Task: estimate the HISS result for extra O atom at an interstitial site near the amorphous La2O3/amorphous SiO2 interface (3.2 Å from interface 1 in a-La2O3, coordinated by 4 La and 1 O in the +2 charge state and by 4 La in the -2 charge state) (remark: one site in one model; a metastable level in HSE06; includes a wider rearrangement of the stack; the defect moves or rebonds away from this site; not converged with the cell's size; its depth differs with its charge; the same calculation in HSE06 missed its lab check).
Answer: thermodynamic charge-state transition energy (0/-1) measured from the valence band top of amorphous La2O3 2.50 eV and thermodynamic charge-state transition energy (-1/-2) measured from the valence band top of amorphous La2O3 1.32 eV

Q: What does DFT (r2SCAN) give for oxygen vacancy near the a-La2O3/a-HfO2 interface (site with 1 Hf and 3 La neighbors in amorphous La2O3, 0.4 Å away from interface 2) (remark: one site in one model; the defect moves or rebonds away from this site; a lower structure may be missing; the same calculation in HSE06 missed its lab check)?
A: The thermodynamic charge-state transition energy (+2/+1) measured from the valence band top of amorphous La2O3 is 2.56 eV.